First-principles data

* bare Ru(0001) vs. a-Al2O3 (7.2 OH/nm²), initial uptake of isopropoxodimethylaluminium after the inhibitor (dimethylamino)trimethylsilane (100 Pa; a layer with a one-molecule gap in each cell wherever it stays), precursor pressure of 10 Pa: transition-state theory on optB88-vdW//r2SCAN+rVV10 (no better than guessing on published processes) (remark: r2SCAN+rVV10 missed its lab check on sticking probabilities; first steps on ideal surfaces, not a film's selectivity; one patch of a glass that a learned potential made; the slab has a lower form; this approach missed its lab check on selectivity; uptake on Ru(0001) may be too high) log10 of the uptake rate on Ru(0001) over that on Al2O3 (150 °C) 0.0